tetragonal YNi₂Ge₂ (P4/nmm, No. 129) / MACE-MPA-0 (machine-learned potential) / average volume per atom 16.2 Å3/atom
orthorhombic Co₃Ni₃Cu₂ (Pmn2₁, No. 31), superlattice period 2 + 2 / MACE-MPA-0 (machine-learned potential) / average volume per atom 11.1 Å3/atom